Computed values

Within harmonic transition-state theory on rev-vdW-DF2, the reaction Ru(EtCp)(dmpd)* + O* → Ru(dmpd)* + cyclo[C(CH2CH3)CHCH(O)CHCH]* on Ru(10-11) (dmpd: 2,4-dimethylpentadienyl) (remark: this method missed its lab check on barriers; only an estimate, as no saddle converged) is found to have a log10 of the forward rate constant in s⁻¹ (200 °C, per site at unit coverages) of -2.1, a log10 of the forward rate constant in s⁻¹ (300 °C, per site at unit coverages) of 0.6, a log10 of the forward rate constant in s⁻¹ (400 °C, per site at unit coverages) of 2.5 and a log10 of the backward rate constant in s⁻¹ (300 °C, per site at unit coverages) of -18.0. An O atom (neighbours Ga at 1.90 Å (which has 3 O), In at 2.19 Å (6 O), In at 2.30 Å (6 O), In at 2.34 Å (5 O); 2.59 Å from the defect) at an O vacancy holding one H (charge +1; as H on metal; the missing O was bonded to 2 In and 1 Ga; nearest metals Ga at 1.9 Å, In at 2.1 Å, In at 2.2 Å, In at 3.4 Å and In at 3.6 Å) in In-Ga-O in the amorphous phase (In:Ga at. ratio 2:1) was studied in HSE06 ΔSCF on r2SCAN geometries (remark: not checked against measurements; a learned potential made the glass; without the cell's charged background, about 0.2 eV higher per unit of positive charge), where its core-level O 1s binding-energy shift (relative to its element's mean in the defect-free film) equals 0.59 eV. A hafnium atom occupying a germanium lattice site complexed with hydrogen in an interstitial position in alpha-quartz germanium oxide (charge +1, C1 symmetry, local vibrational mode: the 2nd highest of 3, a bend or wag of H across its bond to O) was studied in PBEsol at r2SCAN's lattice, where its harmonic wavenumber equals 1275 cm-1. gaseous CrO2(OiPr)2 (name: diisopropoxodioxochromium) was studied in G0W0@ωB97X-D3(BJ)//ωB97X-D3(BJ) (remark: not checked against measurements), where its binding energy of occupied level 1 (counted from the highest, with levels of like energy grouped) equals 10.4 eV, its binding energy of occupied level 2 (counted from the highest, with levels of like energy grouped) equals 11.1 eV, its binding energy of occupied level 3 (counted from the highest, with levels of like energy grouped) equals 11.4 eV, its binding energy of occupied level 4 (counted from the highest, with levels of like energy grouped) equals 11.5 eV, its binding energy of occupied level 5 (counted from the highest, with levels of like energy grouped) equals 12.8 eV and its binding energy of occupied level 6 (counted from the highest, with levels of like energy grouped) equals 13.0 eV. The band of the C-H stretch of CH3 bonded to N (one mode per cell) at the reacting site after the step Hf(NMe2)4 → Hf(NMe2)3* + NMe2* on adsorbate-free GaN(10$\bar{1}$0) (in-plane cell area of 1.0 nm²) was studied in DFT (PBEsol) (remark: not checked against measurements; the product may have lower forms), where its infrared intensity (per cell, field normal to the surface) equals 0.1 km/mol. Within r2SCAN meta-GGA, an O atom (bonded to 3 In and 1 Zn; 3.54 Å from the defect) at an O vacancy holding two H (charge 0; as two H on metals; the missing O was bonded to 3 In; nearest metals In at 2.0 Å, In at 2.1 Å, In at 2.2 Å, In at 3.3 Å and Zn at 3.3 Å) in In-Zn-O in the amorphous phase (In:Zn at. ratio 5:1) (remark: such values missed their lab check; a learned potential made the glass) is found to have a quadrupole coupling C_Q of ¹⁷O of -1.91 MHz and a field-gradient asymmetry η of 0.34. Within CCSD(T)//ωB97X-D3(BJ), the gas-phase dissociation Se(NEt2)(OH) → Se(OH) + NEt2 (remark: not checked against measurements) is found to have a bond dissociation energy at 0 K of 2.30 eV. Within transition-state theory with Eckart tunneling on ωB97M-V//ωB97X-D3(BJ), the protonolysis reaction Mo(CH$_2$CHCH$_2$)$_4$(g) + CH$_3$OH(g) → Mo(CH$_2$CHCH$_2$)$_3$(CH$_3$O)(g) + CH$_3$CHCH$_2$(g) (remark: this method missed its lab check on rates) is found to have a log10 of the reaction probability per collision (100 °C, high-pressure limit) of -14.8, a log10 of the reaction probability per collision (200 °C, high-pressure limit) of -12.8, a log10 of the reaction probability per collision (300 °C, high-pressure limit) of -11.4 and a log10 of the reaction probability per collision (400 °C, high-pressure limit) of -10.4. Within DD-PBE0 on HSE06 geometries, a zinc atom occupying an aluminum lattice site complexed with a nitrogen monovacancy in wurtzite aluminum nitride in P6$_3$mc, no. 186 (charge -1, spin 1/2, about Cs symmetry, nucleus: N with 4 Al at 1.87 to 1.91 Å, 4.84 Å from the atom with the most spin, mean of 2 alike) is found to have an isotropic ¹⁴N hyperfine coupling a of 17.6 MHz, an axial ¹⁴N hyperfine coupling b (A∥ = a + 2b) of 1.63 MHz, a quadrupole coupling eQVzz/h of ¹⁴N of 0.14 MHz and a net spin on the atom (in its Voronoi cell) of 0.040 electrons. Within r2SCAN + T-matrix, a sodium atom occupying a zinc lattice site in indium gallium zinc oxide in R3m, no. 160 (ordered model, q = -1) (remark: not checked against measurements; the defect's scattering is probably a little low; a charged defect's resonance can depend on the cell's size; the change in the bonds probably reaches beyond the atoms calculated; the real, disordered material conducts heat much less well) is found to have a lowest resonant phonon-scattering frequency (sharp or broad, from the scattering phase shifts) of 4.9 THz. An N atom (bonded to 3 Ga at 1.86 to 1.91 Å; 2.9 Å from the defect's centre; 1.0 Å into the GaN from the interface at the N face (000-1) of GaN) at an N vacancy (charge -1; 3.3 Å into the GaN from the interface at the N face (000-1) of GaN) in a stack of Si3N4 on the polar faces of GaN was studied in PBEsol ΔSCF on HSE06 geometries (remark: atoms' shifts narrowly missed their lab check; one small model of the interface), where its core-level N 1s binding-energy shift (relative to the same atom without the defect) equals -0.47 eV, its initial-state part of the N 1s shift (relative to the same atom without the defect) equals -0.27 eV and its final-state (screening) part of the N 1s shift (relative to the same atom without the defect) equals -0.20 eV. Within r2SCAN+rVV10, the band of the antisymmetric Hf-N stretch of N bonded to two C and Hf (mixed with the rock of CH3 bonded to N; symmetric N-C stretch of CH3 bonded to N; 2 modes per cell) at the reacting site after the step O-H* + Hf(NMe2)4 → O-Hf(NMe2)3* + HNMe2 on Si$_{0.5}$Ge$_{0.5}$(100) with each dimer bearing OH at its Si end and H at its Ge end, on alternating sides from dimer to dimer along the row (in-plane cell area of 1.2 nm²) (remark: one random arrangement of the alloy; the product may have lower forms) is found to have a mean length of the stretching bonds of 2.019 Å, a Cartesian force constant between the bond's two atoms (along the bond) of 19.5 eV/Å² and a share of the named motion in the band of 49 %. Within r2SCAN+rVV10, one Ca atom on free-standing monolayer 1H-MoSe2 with a vacancy of one Mo and all its six Se neighbours (remark: not checked against measurements; the empty opening is metastable; assumes that the spin changes freely; leaving the opening costs more) is found to have a barrier to pass through the sheet from where it lands of 0.31 eV. Within r2SCAN meta-GGA, an O atom (bonded to 2 Ga and 1 Zn; 3.27 Å from the defect) at interstitial H (charge +1; as a hydroxyl; nearest metals Zn at 2.4 Å, Zn at 2.4 Å, Zn at 2.5 Å, Zn at 2.5 Å and Zn at 2.7 Å) in Ga-Zn-O in the amorphous phase (Ga:Zn at. ratio 1:5) (remark: not checked against measurements; a learned potential made the glass; without the cell's charged background, about 0.2 eV higher per unit of positive charge; with the core hole its sign may differ) is found to have an initial-state O 1s binding-energy shift (relative to its element's mean in the defect-free film) of 0.10 eV and an initial-state O 1s binding-energy shift (relative to the same atom without the defect) of 0.08 eV. Within HISS, extra O atom at an interstitial site near the amorphous SiO$_2$/amorphous InGaZnO$_4$ interface (1.8 Å into the amorphous InGaZnO4 from interface 1, bonded to 1 In + 1 Si + 1 Zn at charge +2, bonded to 1 In + 1 Si + 1 Zn at charge -2) (remark: one site in one model; shallow levels aren't counted; includes a wider rearrangement of the stack; the defect moves or rebonds away from this site; its depth differs with its charge) is found to have a stable charge with the Fermi level at the VBM of amorphous InGaZnO4 of 2 e and a stable charge with the Fermi level at the CBM of amorphous InGaZnO4 of -2 e. an unsupported 8-cation-layer (101) slab cleaved from ferroelectric o-ZrO$_2$ (Pca21) (3 adsorbed H$_2$O per face in a 37 Å² cell, negative face given 1 H⁺ taken from the positive face, polar direction c) was studied in one-shot HSE06 on r2SCAN+rVV10 orbitals and geometries (remark: not checked against measurements; the bare film is only metastable), where its energy change from the bare film (per cell, taking up H2O, negative if favorable) equals -8.384 eV. Within RPBE//rev-vdW-DF2, AlH(CH$_3$)$_2$ adsorbed on the CH$_3$-precovered Al-terminated Al$_3$Ta(110) surface (8.6 CH$_3$/nm²) (in-plane cell area 1.4 nm²) (remark: the same calculation in rev-vdW-DF2 missed its lab check on clean surfaces; an adsorbed state may be short-lived; the layer has a lower arrangement that the search missed) is found to have an adsorption energy (negative if bound) of 0.03 eV. Within r2SCAN-D4/SMD//B3LYP-D4, the wet-etch step in which H$_3$PO$_4$ in water breaks the Zr-O bond of the ZrO$_2$ cluster model Zr(OH)$_3$-OZr(OH)$_3$ (4 additional explicit water molecules, 1 M etchant, pathway in which the metal first binds the incoming group) (remark: this method missed its lab check; a lower path may exist; the metal has fewer neighbors than in many solids, so may react far more easily than its film; the metal may hold too few waters; ωB97M-V's barriers on metals are below measured ones; forms with a further bridge, which can be much lower, were left out) is found to have a Gibbs energy barrier at 25 °C (largest rise from the reactants or any minimum reached first, even off the path) of 55.3 kJ/mol and a log10 of the Eyring rate per bond in s⁻¹ (25 °C, 1 mol/L of etchant) of 3.1. Within HSE06 on r2SCAN geometries, CaO in Fm-3m (in shear on (110) along [1-10], other stresses relaxed) (remark: the same calculation in r2SCAN missed its lab check; in r2SCAN an instability sets in before the peak) is found to have an ideal shear strength (estimated at r2SCAN's peak strain) of 11.4 GPa. A Ti atom (in C4H13N2OTi; bonded to O and 2 N, and to O of the surface) of the adsorbed product of the step O-Ti(NMe2)3* + OH → O-Ti(NMe2)2(OH)* + NMe2 (earlier: Ti(NMe2)4 binds at O-H and loses NMe2 as HNMe2) on hydroxylated anatase TiO$_2$(001) surface (4.7 terminal OH/nm²) (adsorption density 0.78 nm⁻²) was studied in HSE06 ΔSCF on r2SCAN+rVV10 geometries (remark: its lab check passed, but had no case like this; the real surface's full reconstruction is left out; its calibration, in a metal, may not carry over; the product may have lower forms; less sure for a transition metal in a compound), where its core-level Ti 2p3/2 binding energy (from the vacuum level of the adsorbate-free surface, calibrated to one measured line) equals 461.46 eV. the reaction HI* → H* + I* on Mo(110) precovered with 1.7 PhEt per nm² (1.75 nm² cell, PhEt: ethylbenzene) was studied in RPBE//rev-vdW-DF2 (remark: the search may have missed a lower arrangement of the layer; any barrier to entering the layer is left out; the saddle is mainly another motion than the bond's breaking), where its energy of the transition state relative to the gas-phase reactant equals 0.02 eV. water-induced Si–Ge bond scission in aqueous SiH$_2$(GeH$_3$)-GeH$_3$ (a molecular model of SiGe) (pure water, 6 explicit water molecules added, via the associative pathway) was studied in ωB97M-V/C-PCM//B3LYP-D4 (remark: this method missed its lab check; in ωB97M-V/SMD it lies below a neighboring minimum, so is no barrier from that side), where its Gibbs energy of the first transition state relative to the separated reactants (Si-O forms and 2 H transfers, 25 °C) equals 100.4 kJ/mol and its Gibbs energy of the third transition state relative to the separated reactants (2 H transfers, 25 °C) equals 100.3 kJ/mol. the reaction Zr(cyclo[CCHCHCHCH])(Cp)* → Zr(Cp)* + cyclo[CCHCHCHCH]* on Si-terminated ZrSi2(021) (axes c < a < b) was studied in RPBE//rev-vdW-DF2, where its activation barrier from the adsorbed reactant equals 1.80 eV. Within rev-vdW-DF2//r2SCAN+rVV10, the etch step *AlF2 + HCl(g) → *AlF2-Cl + H (on 1 O) (HCl splitting its H-Cl bond) on fluorinated α-Al2O3(0001), with 5.1 terminal F and 5.1 bridging F per nm² (1.37 nm² cell) (remark: not checked against measurements) is found to have an adsorption energy before reaction (negative if bound) of -0.38 eV and a reaction energy (from the separated reactants to the product) of -0.24 eV. the aqueous conversion of [Hf(C6H4O2)(H2O)6]²⁺ (dodecahedral, singlet, ligand bound by 2 phenolic O) to [Hf(C6H5O2)(OH)(H2O)5]²⁺ (dodecahedral, singlet, ligand bound by 1 phenolic O and 1 phenolic OH, protonated at coordinated phenolic O) (balanced by liquid water; ligand, in any protonation state: catecholate) was studied in LC-ωPBE-D3(BJ)/SMD//B3LYP-D4 with no outer waters (remark: not checked against measurements), where its standard Gibbs energy change at 25 °C equals 8.2 kJ/mol. Within r2SCAN meta-GGA, an O atom (bonded to 3 Ga; 2.91 Å from the defect) at interstitial H (charge -1; as a hydroxyl; nearest metals Ga at 2.4 Å, Ga at 2.5 Å, Ga at 2.8 Å, Ga at 3.0 Å and Ga at 3.2 Å) in Ga-Zn-O in the amorphous phase (Ga:Zn at. ratio 5:1) (remark: not checked against measurements; a learned potential made the glass; metals trap two of the electrons; includes a lasting rearrangement of the glass; without the cell's charged background, about 0.2 eV higher per unit of positive charge; with the core hole its sign may differ) is found to have an initial-state O 1s binding-energy shift (relative to its element's mean in the defect-free film) of 0.62 eV and an initial-state O 1s binding-energy shift (relative to the same atom without the defect) of -0.10 eV. the gas-phase protolysis Cu(dmap)2 + CH3CH(CH3)OH → Cu(CH3CH(CH3)O)(dmap) + Hdmap (Hdmap: 1-dimethylamino-2-propanol, dmap: 1-dimethylamino-2-propoxide) was studied in transition-state theory with Eckart tunneling on r2SCAN-D4//ωB97X-D3(BJ) (remark: the same calculation in ωB97M-V missed its lab check on rates; in ωB97M-V at 300 °C it's limited by the products' separation, so only an upper bound; overstated, as the saddle lies below the reactants), where its log10 of the rate constant in cm³ molecule⁻¹ s⁻¹ (100 °C, high-pressure limit) equals -19.7, its log10 of the rate constant in cm³ molecule⁻¹ s⁻¹ (200 °C, high-pressure limit) equals -17.2, its log10 of the rate constant in cm³ molecule⁻¹ s⁻¹ (300 °C, high-pressure limit) equals -15.8 and its log10 of the rate constant in cm³ molecule⁻¹ s⁻¹ (400 °C, high-pressure limit) equals -15.5. Zn at the Σ3 (112)[1-10] symmetric tilt grain boundary in fcc Rh (substituting for Rh, 5.65 solute atoms per nm²) was studied in r2SCAN + Landauer transport (remark: this method missed its lab check on pure metals' clean boundaries; may not be converged), where its specific resistance added to the clean boundary's equals 0.172 fΩ m², its specific resistance equals 0.539 fΩ m², its mean electron reflection probability equals 55.5 % and its Landauer conductance per area equals 1.029 ×10¹⁵ S/m². The reaction Sn-O + H2O → Sn-OH + H-O of one molecule with one Sn-O bond in amorphous ZnSnO3 (at one 2.02 Å bond picked for a low transition state, with the attacked Sn bonded to 5 O, and the leaving O to 1 Zn and 2 Sn at angles of 117° and 141° to the bond) was studied in rev-vdW-DF2 on r2SCAN+rVV10 geometries (remark: not checked against measurements; a learned potential made the glass; other bonds change too; the search is unsure in glasses with a metal; the energy may include a settling of the glass), where its energy of the molecule beside the bond before it reacts (relative to the free gas and the empty glass) equals 0.28 eV. Within harmonic transition-state theory on r2SCAN+rVV10//rev-vdW-DF2, the elementary step Ir(acac)(CO)$_2$* → Ir(acac)(CO)* + CO* on the iridium (211) surface predosed with 4.4 Al per nm² (1.82 nm² cell, acac: acetylacetonate) (remark: the same calculation in rev-vdW-DF2 missed its lab check on clean surfaces' barriers; an adsorbed state may be short-lived; only an estimate, as no saddle converged; may be too fast, as any rise to the separated fragments isn't counted) is found to have a log10 of the forward rate constant in s⁻¹ (200 °C) of 2.5, a log10 of the forward rate constant in s⁻¹ (300 °C) of 4.1 and a log10 of the forward rate constant in s⁻¹ (400 °C) of 5.3. An O atom (bonded to 2 In and 1 Ga at 2.00 to 2.13 Å) in In-Ga-O in the amorphous phase (In:Ga at. ratio 1:1) (melt-quench model no. 7, without defects) was studied in r2SCAN meta-GGA (remark: such values missed their lab check; a learned potential made the glass), where its quadrupole coupling C_Q of ¹⁷O equals 3.69 MHz and its field-gradient asymmetry η equals 0.50. An F atom (bonded to B, and to Ta of the surface; one of 2 alike) of intact adsorbed BF3 on clean cubic TaN(100) in a distorted geometry (adsorption density 0.65 nm⁻²) was studied in r2SCAN+rVV10 (remark: the thin slab distorts; the surface is metastable, as it has a lower form), where its bond length F-B equals 1.49 Å, its bond length F-Ta (to the surface) equals 2.22 Å and its height above the adsorbate-free surface's top heavy atom equals 1.6 Å.